Calculated properties

* ZnIn$_{3}$AsTe$_{4}$ [P1, #1]: r2SCAN meta-GGA energy of formation -0.47 eV/atom
* IrPtAg2Al4 [P4mm], +1.5% uniaxial strain along [100]: MS-PBEl density of states within about 0.2 eV of the Fermi level 0.306 states/eV per atom, energy relative to the unstrained cell 0.554 meV/atom, uniaxial stress, positive in tension 0.379 GPa